monoclinic K4Na2Si6O15 (No. 15), Tb at the Na position (Tb_Na) by HSE06 hybrid DFT (remark: further charges may be stable; 4f levels left out) => trap level E_t − E_v (1+/2+) 4.98 eV, trap depth E_c − E_t (1+/2+) 1.00 eV
rhombohedral GaS (No. 166), Cl at the S position (Cl_S) by r²SCAN+rVV10 with HSE06 band edges => trap level E_t − E_v (1−/1+) 1.64 eV, trap depth E_c − E_t (1−/1+) 0.78 eV
orthorhombic HfO2 (No. 29), Ca at the Hf position (Ca_Hf) by HSE06 hybrid DFT (remark: further charges may be stable) => trap level E_t − E_v (2−/0) 1.06 eV, trap depth E_c − E_t (2−/0) 5.03 eV
rhombohedral BaSb2B2O7 (No. 155), Sn at the Sb position (Sn_Sb) by HSE06 hybrid DFT => trap level E_t − E_v (0/1+) 1.15 eV, trap depth E_c − E_t (0/1+) 2.44 eV, trap level E_t − E_v (1−/0) 1.30 eV, trap depth E_c − E_t (1−/0) 2.29 eV
monoclinic SrZn2(AsO4)2 (No. 14), antisite Sr on the Zn sublattice (Sr_Zn), atomic position 4e: 0.43, 0.07, 0.72 by DD-RSH-CAM => trap level E_t − E_v (1+/2+) 1.37 eV, trap depth E_c − E_t (1+/2+) 6.33 eV, trap level E_t − E_v (0/1+) 2.31 eV, trap depth E_c − E_t (0/1+) 5.39 eV
monoclinic ZrS3 (No. 11), P at the S position (P_S), atomic position 2e: 0.03, 0.25, 0.83 by r²SCAN+rVV10 with HSE06 band edges => trap level E_t − E_v (1−/0) 1.26 eV, trap depth E_c − E_t (1−/0) 0.72 eV
RbTmO2 (R-3m), O vacancy by DD-RSH-CAM (remark: further charges may be stable; 4f levels left out) => trap level E_t − E_v (1+/2+) 3.71 eV, trap depth E_c − E_t (1+/2+) 3.10 eV, trap level E_t − E_v (0/1+) 5.34 eV, trap depth E_c − E_t (0/1+) 1.46 eV
strontianite (SrCO3) (Pnma), O vacancy, site 8d at 0.09 0.03 0.82 by DD-RSH-CAM => trap level E_t − E_v (2−/1−) 8.05 eV, trap depth E_c − E_t (2−/1−) 1.38 eV
LaSb5O12 (R-3m), Sb vacancy, site 6c at 0 0 0.35 by HSE06 hybrid DFT (remark: further charges may be stable) => trap level E_t − E_v (1+/2+) 0.41 eV, trap depth E_c − E_t (1+/2+) 4.29 eV, trap level E_t − E_v (1−/1+) 1.90 eV, trap depth E_c − E_t (1−/1+) 2.80 eV, trap level E_t − E_v (3−/1−) 2.33 eV, trap depth E_c − E_t (3−/1−) 2.37 eV
rock-salt BaS (No. 225), La at the Ba position (La_Ba) by r²SCAN+rVV10 with HSE06 band edges => trap level E_t − E_v (0/1+) 3.08 eV, trap depth E_c − E_t (0/1+) 0.04 eV
orthorhombic TaI2Cl2 (No. 71), H at an interstitial site (H_i) by r²SCAN+rVV10 with HSE06 band edges => trap level E_t − E_v (0/1+) 1.14 eV, trap depth E_c − E_t (0/1+) 0.86 eV
orthorhombic Ca2Al2Hf2O9 (No. 60), Nb at the Hf position (Nb_Hf) by HSE06 hybrid DFT => trap level E_t − E_v (0/1+) 4.09 eV, trap depth E_c − E_t (0/1+) 2.76 eV, trap level E_t − E_v (1−/0) 5.15 eV, trap depth E_c − E_t (1−/0) 1.70 eV, trap level E_t − E_v (2−/1−) 6.08 eV, trap depth E_c − E_t (2−/1−) 0.76 eV
wurtzite CdTe (No. 186), native Cd interstitial (Cd_i) by HSE06 hybrid DFT (remark: further charges may be stable) => trap level E_t − E_v (1+/2+) 0.85 eV, trap depth E_c − E_t (1+/2+) 0.77 eV, trap level E_t − E_v (0/1+) 1.26 eV, trap depth E_c − E_t (0/1+) 0.35 eV
zinc-blende MgSe (No. 216), native Se interstitial (Se_i) by DD-RSH-CAM => trap level E_t − E_v (1+/2+) 0.96 eV, trap depth E_c − E_t (1+/2+) 3.66 eV, trap level E_t − E_v (0/1+) 1.10 eV, trap depth E_c − E_t (0/1+) 3.53 eV, trap level E_t − E_v (2−/0) 4.09 eV, trap depth E_c − E_t (2−/0) 0.53 eV
tetragonal LaAgOS (No. 129), O vacancy (V_O) by HSE06 hybrid DFT (remark: further charges may be stable; The perfect crystal gains by a distortion that a defect or a carrier set off in another calculation, so it is probably unstable at 0 K, and these numbers are for the undistorted form) => trap level E_t − E_v (1+/2+) 1.74 eV, trap depth E_c − E_t (1+/2+) 0.63 eV
BeTe (F-43m), O on Te's site by HSE06 hybrid DFT => trap level E_t − E_v (2−/0) 1.40 eV, trap depth E_c − E_t (2−/0) 1.29 eV
monoclinic BaBiBS4 (No. 12), B vacancy (V_B) by r²SCAN with HSE06 band edges => trap level E_t − E_v (3−/1−) 1.79 eV, trap depth E_c − E_t (3−/1−) 1.00 eV
double perovskite Sr2InTaO6, N at the O position (N_O), atomic position 4e: 0.26, 0.71, 0.04 by DD-RSH-CAM (remark: further charges may be stable) => trap level E_t − E_v (2+/3+) 1.73 eV, trap depth E_c − E_t (2+/3+) 5.51 eV, trap level E_t − E_v (0/2+) 2.77 eV, trap depth E_c − E_t (0/2+) 4.47 eV, trap level E_t − E_v (1−/0) 3.06 eV, trap depth E_c − E_t (1−/0) 4.18 eV
tetragonal Cu2BeSiSe4 (No. 121), N at the Se position (N_Se) by HSE06 hybrid DFT => trap level E_t − E_v (1−/0) 0.08 eV, trap depth E_c − E_t (1−/0) 1.62 eV
cubic Ca6HfO8 (No. 225), Li at the Ca position (Li_Ca) by r²SCAN with HSE06 band edges (remark: further charges may be stable) => trap level E_t − E_v (1−/0) 1.15 eV, trap depth E_c − E_t (1−/0) 4.70 eV
AuGeAs (C2), Si on As's site by HSE06 hybrid DFT => trap level E_t − E_v (1−/0) 0.00 eV, trap depth E_c − E_t (1−/0) 0.45 eV
Sr2TeF2 (I4/mmm), O on F's site by r²SCAN with HSE06 band edges => trap level E_t − E_v (1−/0) 0.07 eV, trap depth E_c − E_t (1−/0) 3.05 eV
BN (F-43m), Mg on B's site next to O on N's site by r2SCAN meta-GGA (remark: at or just beyond a band edge in HSE06) => trap level E_t − E_v (2−/0) 5.32 eV
Ba3Zr2O7 (I4/mmm), K on Ba's site, site 4e at 0 0 0.19 by r²SCAN with HSE06 band edges => trap level E_t − E_v (1−/0) 0.80 eV, trap depth E_c − E_t (1−/0) 3.89 eV